HSE06 hybrid DFT run on Sr₂MgZn₄Si₃ (space group #115), neutral nitrogen interstitial (Nᵢ), 30-atom supercell finished: DOS near EF (about ±0.4 eV) = 0.204 states/eV per atom
BLYP run on D022 VPd3 (space group I4/mmm), (100) surface, 7.6 Å film (remark: not the ground state; doubtful) finished: workfunction = 4.26 eV
PBEsol+D3(BJ) run on CsPbTlBr₆(11-20) surface (space group #149), 7.5 Å thick film finished: calculated electronic band gap = 1.83 eV
r2SCAN+SOC run on Zr2NbBi (space group P4/mmm), (110) surface, 15.5 Å film finished: DOS near EF (about ±0.2 eV) = 0.732 states/eV per atom
DFT (PBEsol) run on CuIrS₂(100) surface (space group #10), 5.9 Å thick film finished: E_vac − E_CBM = 3.99 eV
HISS run on RuIrO4 (space group Cmmm), neutral Ir vacancy, 24-atom cell finished: DOS near EF (about ±0.4 eV) = 0.196 states/eV per atom
DFT (PBEsol) run on Co₅Se₈ (space group #119), neutral oxygen interstitial (Oᵢ), 26-atom supercell finished: DOS near EF (about ±0.4 eV) = 0.625 states/eV per atom
WC run on MgNbRuAl (space group F-43m), (110) surface, 17.7 Å film finished: calculated electronic band gap = 0.00 eV
r2SCAN0 run on InGa₅P₆ (space group #25), neutral phosphorus-on-gallium antisite (PGa) (site 3 of 3), 24-atom supercell finished: calculated energy gap between occupied and unoccupied states = 0.729 eV, net magnetic moment of the simulation cell (spin only) = 0.000 Bohr magnetons, highest spin moment of any atom = 0.000 Bohr magnetons
HSEsol run on Sb₆Se₆Te₂S (space group #8) (remark: doubtful: it includes the strain energy of another functional's geometry) finished: enthalpy of mixing ΔH_mix from the R3m end members Sb₂Se₂Te and Sb₂Se₂S = 0.164 meV atom⁻¹
DFT (PBEsol) run on InSb-IV (space group Cmcm), Co substituting for In (site 1 of 2), 1 in 12 finished: average of the 8 shortest interatomic distances from the doping site = 2.849 Å, relative change in volume per atom = -1.667 %
DFT (PBEsol) run on Mo₂RhNi(110) surface (space group #47), 11.0 Å thick film finished: γ_surf = 2.71 J m-2
r2SCAN+SOC run on TaGe(001) surface (space group #198), 7.6 Å thick film finished: DOS near EF (about ±0.2 eV) = 0.468 states/eV per atom
r2SCAN meta-GGA run on AgCu₅(110) surface (space group #38), 4.4 Å thick film finished: γ_surf = 1.51 J m-2
vdW-DF-C09 run on Sc₃ZnN (space group #74), substitutional molybdenum impurity at the scandium site (MoSc) (13-fold site), Mo doping level: 4.17% finished: calculated energy gap between occupied and unoccupied states = 0.000 eV
MACE-MPA-0 (machine-learned potential) run on Mg₁₄YSn (space group #187), neutral hydrogen interstitial (Hᵢ), pure-element reservoirs, 32-atom supercell finished: ΔEf = -0.35 eV
HSE12s run on Ca₂SnO₄ (calcium orthostannate) (space group #55) finished: calculated largest gap near EF = 4.907 eV, calculated energy gap between occupied and unoccupied states = 4.907 eV; vs expt.: band gap 5.05 eV
r2SCAN+SOC run on Au5Ag4Zn4 (space group P-1), neutral Ag-on-Au antisite (next to 3 Ag, 4 Au and 5 Zn), 26-atom cell, from the pure elements (remark: doubtful: it includes the strain energy of another functional's geometry) finished: ΔEf = 0.26 eV
r2SCAN meta-GGA run on PbCdSn₃Te₅ (space group #8) (remark: doubtful: the cell and its end members may not have kept one structure) finished: enthalpy of mixing ΔH_mix from the I4/m end members PbSn₄Te₅ and PbCd₄Te₅ = 3.473 meV atom⁻¹
DFT (PBEsol) run on Th₂NBiO (space group #119) finished: min. optical phonon freq. at Γ (imag. as negative) = 68.07 cm-1
DFT (PBEsol) run on VWRu, (100)-oriented slab, ~8 Å thick, outermost Ru replaced by Fe finished: workfunction = 3.96 eV
DFT (PBEsol) run on Mg₁₄ZnGa (space group #187), neutral vacant magnesium site (VMg) (next to 1 Ga, 10 Mg and 1 Zn), pure-element reservoirs, 48-atom supercell (remark: doubtful) finished: ΔEf = 0.64 eV
DFT (PBEsol) run on Hf₃Zn₂ (space group #123) finished: DOS near EF (about ±0.2 eV) = 0.592 states/eV per atom
DFT (PBEsol) run on Sc₂SbTe (space group #194) (remark: without LO-TO splitting) finished: ω_max(Γ) = 239 cm-1